Calculated properties

Within r2SCAN, a PKA on the C sublattice of C (Fd-3m) (E_PKA = 39.1 eV, one run, T = 0 K, 184 atoms, CN = 4 (C), initial velocity along [-1 -0.52 -0.09], 43° off the PKA→bonded neighbor vector, impact parameter b = 0.8 Å to C 2.4 Å ahead) (remark: not checked against measurements) is found to have a max. PE over trajectory frames (perfect lattice taken as zero) of 33.63 eV.
Within r2SCAN molecular dynamics, a PKA on the O sublattice of Si2N2O (sinoite structure, c < b < a, PKA bonded to 2 Si, 200-atom supercell, 0 K, recoil along [-0.25 0.08 -1], 75° from the direction to a bonded neighbor, impact parameter 0.5 Å with the Si atom 4.8 Å ahead, single trajectory, PKA energy 10.9 eV) is found to have an excess potential energy over the defect-free crystal at t = 28.46 fs of 8.89 eV, an excess potential energy over the defect-free crystal at t = 43.97 fs of 9.08 eV, an excess potential energy over the defect-free crystal at t = 61.51 fs of 9.10 eV, an excess potential energy over the defect-free crystal at t = 93.09 fs of 8.94 eV, an excess potential energy over the defect-free crystal at t = 138.7 fs of 8.75 eV and an excess potential energy over the defect-free crystal at t = 208.87 fs of 8.53 eV.
Within HSE06 on r2SCAN geometries, a PKA on the Al sublattice of AlN (P63mc) (wurtzite, PKA bonded to 4 N, 192-atom supercell at 0 K, launched toward a bonded neighbor about 3° off that bond axis, 3° from the direction to a bonded neighbor, 108° from the c axis, impact parameter 0.1 Å with the N atom 1.9 Å ahead, single trajectory at a PKA energy of 20.6 eV) (remark: not checked against measurements) is found to have a max. PE over trajectory frames (perfect lattice taken as zero) of 15.62 eV.
A PKA on the Mg sublattice of MgO (Fm-3m) (E_PKA = 97.2 eV, one run, T = 0 K, 184 atoms, CN = 6 (O), initial velocity along [-0.1 0.11 -1], 8° off the PKA→bonded neighbor vector, impact parameter b = 0.3 Å to O 2.1 Å ahead) was studied in PBEsol on r2SCAN geometries (remark: not checked against measurements), where its max. PE over trajectory frames (perfect lattice taken as zero) equals 64.11 eV.
A PKA on the Al sublattice of Al2O3 (corundum, CN = 6 (O), 190 atoms, 0 K, one run with E_PKA = 81 eV, direction [1 -0.12 -0.88 -0.05], 38° off a PKA-to-ligand vector, impact parameter b = 0.8 Å to Al 2.7 Å ahead) was studied in HSE06 on r2SCAN geometries (remark: not checked against measurements), where its max. PE over trajectory frames (perfect lattice taken as zero) equals 54.34 eV.
A PKA on the O sublattice of HfO2 (monoclinic baddeleyite structure, axes a < b < c, β = 99°, bonded to 4 Hf, 192-atom cell at 0 K, kicked along [0.99 -1 -0.94], 71° from pointing at a bonded neighbour, on a line that passes 0.1 Å from the O atom 3.6 Å ahead, one trajectory after a recoil of 14.3 eV) was studied in r2SCAN molecular dynamics (remark: may be off, as a trajectory didn't conserve energy well), where its excess potential energy over the defect-free crystal at t = 29.58 fs equals 10.35 eV, its excess potential energy over the defect-free crystal at t = 42.85 fs equals 10.63 eV, its excess potential energy over the defect-free crystal at t = 62.94 fs equals 11.63 eV, its excess potential energy over the defect-free crystal at t = 92.5 fs equals 9.74 eV, its excess potential energy over the defect-free crystal at t = 141.25 fs equals 9.78 eV and its excess potential energy over the defect-free crystal at t = 208.75 fs equals 9.42 eV.
Within r2SCAN molecular dynamics, a PKA on the N sublattice of Si3N4 (beta-Si3N4 lattice, 182 atoms, 0 K, site with 3 Si nearest neighbours and on no triad axis, knock-on direction ca. 3° off [0001], at 34° to an outgoing bond vector, extrapolating to pass 0.1 Å from an N site after 2.9 Å, single run at recoil energy 20.6 eV) is found to have an excess potential energy over the defect-free crystal at t = 2.73 fs of 3.81 eV, an excess potential energy over the defect-free crystal at t = 3.47 fs of 5.92 eV, an excess potential energy over the defect-free crystal at t = 5.14 fs of 9.30 eV, an excess potential energy over the defect-free crystal at t = 8.11 fs of 7.63 eV, an excess potential energy over the defect-free crystal at t = 12.48 fs of 11.36 eV and an excess potential energy over the defect-free crystal at t = 18.94 fs of 15.41 eV.
Within PBEsol on r2SCAN geometries, a recoiling O atom in SiO2 (α-quartz structure, bonded to 2 Si, 180-atom cell at 0 K, kicked along [-0.37 -0.63 1 -0.83], 23° from pointing at a bonded neighbour, on a line that passes 0.6 Å from the Si atom 1.5 Å ahead, one trajectory after a recoil of 35.7 eV) (remark: not checked against measurements) is found to have a max. PE over trajectory frames (perfect lattice taken as zero) of 23.43 eV.
Within r2SCAN molecular dynamics, a recoiling C atom in SiC (F-43m) (bonded to 4 Si, 184-atom cell at 0 K, kicked along [-0.08 -1 -0.75], 33° from pointing at a bonded neighbour, on a line that passes 0.5 Å from the C atom 3.0 Å ahead, one trajectory after a recoil of 29.7 eV) is found to have an excess potential energy over the defect-free crystal at t = 2.58 fs of 4.56 eV, an excess potential energy over the defect-free crystal at t = 3.63 fs of 8.77 eV, an excess potential energy over the defect-free crystal at t = 4.73 fs of 12.13 eV, an excess potential energy over the defect-free crystal at t = 7.28 fs of 9.90 eV, an excess potential energy over the defect-free crystal at t = 10.84 fs of 11.60 eV and an excess potential energy over the defect-free crystal at t = 16.28 fs of 18.35 eV.
Within RPBE on r2SCAN geometries, a PKA on the Si sublattice of Si (Fd-3m) (E_PKA = 24.8 eV, one run, T = 0 K, 144 atoms, CN = 4 (Si), initial velocity along [-1 0.03 0.54], 40° off the PKA→bonded neighbor vector, impact parameter b = 1.1 Å to Si 3.7 Å ahead) (remark: not checked against measurements) is found to have a max. PE over trajectory frames (perfect lattice taken as zero) of 18.47 eV.
Within PBEsol on r2SCAN geometries, a PKA on the Ge sublattice of ordered Si0.5Ge0.5 (F-43m) (144-atom simulation box at 0 K, one trajectory at recoil energy 27.1 eV, 4 bonded Si neighbours, knock-on direction tilted approx. 3° from [110] and 33° from the direction towards one of them, Ge atom 3.9 Å forward along the recoil axis and 0.2 Å off it) (remark: not checked against measurements) is found to have a max. PE over trajectory frames (perfect lattice taken as zero) of 18.13 eV.
A PKA on the Ge sublattice of Ge (Fd-3m) (E_PKA = 27.1 eV, one run, T = 0 K, 144 atoms, CN = 4 (Ge), initial velocity along [0.69 1 -0.38], 54° off the PKA→bonded neighbor vector, impact parameter b = 1.3 Å to Ge 4.5 Å ahead) was studied in RPBE on r2SCAN geometries (remark: not checked against measurements), where its max. PE over trajectory frames (perfect lattice taken as zero) equals 17.76 eV.